Compound  Symmetry  System  Theory  Remark  Threshold defect concentration (10% decrease in lattice thermal conductivity κ_lat, 300 K) [cm⁻³]  Threshold defect concentration (50% decrease in lattice thermal conductivity κ_lat, 300 K) [cm⁻³]
4H-SiC  #186  O replacing C (OC), polytype 4H, site C_h, q = +2, carrier scattering excluded, direction-averaged  HSE06 (partly with r²SCAN force constants) + T-matrix and Boltzmann transport  the same calculation in r2SCAN missed its lab check on dopants that give free carriers; the defect's scattering is probably a little low  6.5e+18  1.4e+20